Simulation summary

Within r2SCAN, the orthorhombic Cu2AlSi2As3Se2 (010) surface (#44) is found to have an electron work function of 4.3 eV.
AlCrO3 (P63/mmc) was studied in HSE06, where its theoretical minimum vertical gap between the valence and conduction bands equals 5.16 eV and its density ρ equals 4.46 g/cm3.
the tetragonal intermetallic Sc2Tc (001) surface (#139) was studied in r2SCAN, where its electron work function equals 3.0 eV.
Within r2SCAN, hexagonal titanium manganese silicide (Ti3Mn2Si3) (#193) is found to have a net magnetic moment μ of 0.4 μB/atom.
Within r2SCAN, the trigonal SrZr2ON2 (01-12) surface (#164) is found to have a surface formation energy of 1.0 J/m².
Within r2SCAN, tetragonal intermetallic La7Ni16 (#121) is found to have a shear elastic modulus of 28 GPa and a Young's modulus of 76 GPa.
Within r2SCAN, pyrochlore Pb2Re2O7 is found to have a maximum atomic magnetic moment μ_max of 1.07 μ_B, a net magnetization of 0.32 T, a Fermi-level spin polarization magnitude of 100 % and a min(E_non-FM) − EFM of 29 meV per magnetic atom.
Within HSE06, tetragonal magnesium gallium tin nitride (MgGa2SnN4) (#121) is found to have a theoretical bandgap energy of 2.4 eV.
Within r2SCAN, trigonal CsTa6Nb12C9O6 (#162) is found to have a density ρ of 8.42 g/cm3, an energy relative to the most stable decomposition products of 41 meV/atom, an energy of cohesion of 7.45 eV atom⁻¹ and a DOS at EF of 0.26 per eV per atom.
Ag2ZnBe3Al2Te8 (P1) (carriers: holes) was studied in HSE06, where its smallest principal hole effective mass (HSE06) equals 0.29 m_e, its maximum effective mass of holes over all directions with the HSE06 hybrid functional equals 0.99 m_e, its assured HSE06 hole DOS effective mass equals 0.46 m_e, its hole Fermi surface complexity factor (HSE06) equals 1.0, its assured valence-band Fermi surface complexity factor Nv*K* from HSE06 equals 1.0 and its smallest HSE06-calculated vertical energy distance from the hole band to the next band near the VB edge equals 0.10 eV.
orthorhombic holmium tin germanide (HoSnGe) (#63) was studied in r2SCAN, where its bulk modulus equals 73 GPa.
cubic CuTi15C6N10 (#229) (spin polarisation off) was studied in r2SCAN, where its formation energy per atom equals -1.4 eV atom⁻¹.
The (103) surface of UZr2C3 (Immm) was studied in RPBE, where its RPBE ΔE_ads(*N) equals -0.96 eV.
Within r2SCAN, Hf2Rh2In (P4/mbm) is found to have a V/N of 18 Å³ per atom.
cubic manganese gallium nitride (Mn3GaN) (#221) was studied in r2SCAN, where its bulk modulus equals 110 GPa.
orthorhombic H2SiCO (#36) was studied in r2SCAN+rVV10, where its formation energy per atom equals -1.1 eV atom⁻¹.
tetragonal magnesium nickel oxide (MgNi2O3) (#123) was studied in HSE06, where its maximum atomic magnetic moment μ_max equals 1.68 μ_B, its net magnetization equals 0.00 T and its min(E_non-FM) − EFM equals -114 meV per magnetic atom.
The (001) surface of Cu4CdZnGe2O8 (P2) was studied in r2SCAN, where its surface formation energy equals 0.7 J/m².
rhombohedral intermetallic Ba2Ca2Ni13 (#166) was studied in r2SCAN, where its formation energy per atom equals 0.0 eV atom⁻¹.
triclinic indium tungsten molybdenum oxide (InWMoO4) (#1) was studied in r2SCAN, where its shear elastic modulus equals 29 GPa and its Young's modulus equals 72 GPa.
monoclinic copper gold silicide (Cu6Au3Si) (#12) was studied in r2SCAN, where its shear elastic modulus equals 34 GPa and its Young's modulus equals 94 GPa.
trigonal mercury zinc telluride (HgZn3Te4) (#156) was studied in r2SCAN+rVV10, where its shear elastic modulus equals 21 GPa and its Young's modulus equals 54 GPa.
InTe (R3m) was studied in r2SCAN+rVV10, where its density ρ equals 5.63 g/cm3, its energy relative to the most stable decomposition products equals -41 meV/atom and its energy of cohesion equals 3.01 eV atom⁻¹. Experiment gives InTe (tetragonal, I4/mcm) a density of 6.29 g/cm³.
Within r2SCAN, the (001) surface of monoclinic lanthanum cobalt silicide (LaCo2Si2) (#14) (spin polarisation off) is found to have a surface formation energy of 1.7 J/m².